First-principles data

At the r²SCAN+rVV10 level, C14 TiCr2 shows a shear modulus (isotropic average) of 75.8 GPa, an isotropic modulus of elasticity E of 204 GPa, a polycrystalline Poisson's ratio ν of 0.343, a c11 of 340 GPa, a c12 of 152 GPa and a c13 of 161 GPa.